Simulation summary

## orthorhombic Y6IrZn5 in Cmmm
r2SCAN meta-GGA results
average net Bader charge per Y atom: 1.52 e
average net Bader charge per Ir atom: -2.55 e
average net Bader charge per Zn atom: -1.32 e

## TiRhPt2 in P4/mmm
r2SCAN meta-GGA results
average net Bader charge per Ti atom: 1.65 e
average net Bader charge per Rh atom: -0.28 e
average net Bader charge per Pt atom: -0.69 e

## monoclinic C10H11Cl2NO2 in Pc
r²SCAN+rVV10 results
average net Bader charge per C atom: 0.04 e
average net Bader charge per H atom: 0.07 e
average net Bader charge per O atom: -0.48 e
average net Bader charge per N atom: 0.38 e
average net Bader charge per Cl atom: -0.30 e

## tetragonal La2Pd3AlSi4 in P-4m2
r2SCAN meta-GGA results
average net Bader charge per La atom: 1.55 e
average net Bader charge per Pd atom: -1.12 e
average net Bader charge per Al atom: 1.62 e
average net Bader charge per Si atom: -0.34 e

## trigonal CsRbNaP in P-3m1
r²SCAN+rVV10 results
average net Bader charge per Cs atom: 0.60 e
average net Bader charge per Rb atom: 0.66 e
average net Bader charge per Na atom: 0.76 e
average net Bader charge per P atom: -2.02 e

## tetragonal Cu4AgAu3 in I4/mmm
r2SCAN meta-GGA results
average net Bader charge per Cu atom: 0.31 e
average net Bader charge per Ag atom: 0.02 e
average net Bader charge per Au atom: -0.41 e

## Pd8SbTe2 in C2/m
r2SCAN meta-GGA results
average net Bader charge per Pd atom: -0.15 e
average net Bader charge per Sb atom: 0.64 e
average net Bader charge per Te atom: 0.27 e

## orthorhombic Ba2Ge2Te5 in Pna21
r²SCAN+rVV10 results
average net Bader charge per Ba atom: 1.41 e
average net Bader charge per Ge atom: 0.34 e
average net Bader charge per Te atom: -0.70 e

## monoclinic Sr2Ti6O11N2 in Cm
r2SCAN meta-GGA results
average net Bader charge per Sr atom: 1.68 e
average net Bader charge per Ti atom: 2.26 e
average net Bader charge per O atom: -1.26 e
average net Bader charge per N atom: -1.51 e

## triclinic C30H46 in P-1
r²SCAN+rVV10 results
average net Bader charge per C atom: 0.01 e
average net Bader charge per H atom: -0.01 e

## rhombohedral Y8As4PSe3 in R-3m
r2SCAN meta-GGA results
average net Bader charge per Y atom: 1.79 e
average net Bader charge per As atom: -1.94 e
average net Bader charge per P atom: -2.00 e
average net Bader charge per Se atom: -1.53 e

## Sc6Co5 in Immm
r2SCAN meta-GGA results
average net Bader charge per Sc atom: 1.37 e
average net Bader charge per Co atom: -1.64 e

## tetragonal Ru2IrGa3 in P4/mmm
r2SCAN meta-GGA results
average net Bader charge per Ru atom: -0.58 e
average net Bader charge per Ir atom: -0.90 e
average net Bader charge per Ga atom: 0.68 e

## triclinic LiNiCl4 in P-1
r²SCAN+U+rVV10 results
average net Bader charge per Li atom: 0.90 e
average net Bader charge per Ni atom: 1.16 e
average net Bader charge per Cl atom: -0.52 e

## orthorhombic Th2S3 in Pnma
r2SCAN meta-GGA results
average net Bader charge per Th atom: 2.01 e
average net Bader charge per S atom: -1.34 e

## orthorhombic Ca3Mg4Ga4 in Immm
r2SCAN meta-GGA results
average net Bader charge per Ca atom: 1.34 e
average net Bader charge per Mg atom: 1.34 e
average net Bader charge per Ga atom: -2.35 e

## orthorhombic YZr5In6 in Immm
r2SCAN meta-GGA results
average net Bader charge per Y atom: 1.33 e
average net Bader charge per Zr atom: 0.85 e
average net Bader charge per In atom: -0.93 e

## hexagonal V5Ge3C in P63/mcm
r2SCAN meta-GGA results
average net Bader charge per V atom: 1.03 e
average net Bader charge per Ge atom: -1.17 e
average net Bader charge per C atom: -1.63 e

## trigonal CaCo2P2 in P-3m1
r2SCAN meta-GGA results
average net Bader charge per Ca atom: 1.37 e
average net Bader charge per Co atom: 0.11 e
average net Bader charge per P atom: -0.79 e

## orthorhombic LaEuGa3O7 in Cmm2
r2SCAN meta-GGA results
average net Bader charge per La atom: 2.23 e
average net Bader charge per Eu atom: 1.68 e
average net Bader charge per Ga atom: 1.88 e
average net Bader charge per O atom: -1.36 e

## trigonal TlBiVCl6 in P-31c
r²SCAN+U+rVV10 results
average net Bader charge per Tl atom: 0.79 e
average net Bader charge per Bi atom: 1.76 e
average net Bader charge per V atom: 1.45 e
average net Bader charge per Cl atom: -0.67 e

## orthorhombic CaY3Te4 in Cmmm
r²SCAN+rVV10 results
average net Bader charge per Ca atom: 1.39 e
average net Bader charge per Y atom: 1.65 e
average net Bader charge per Te atom: -1.59 e

## tetragonal ScTi3Sb2 in I4mm
r2SCAN meta-GGA results
average net Bader charge per Sc atom: 1.43 e
average net Bader charge per Ti atom: 0.81 e
average net Bader charge per Sb atom: -1.92 e

## YZr4Ir5 in P4/mmm
r2SCAN meta-GGA results
average net Bader charge per Y atom: 1.69 e
average net Bader charge per Zr atom: 1.75 e
average net Bader charge per Ir atom: -1.74 e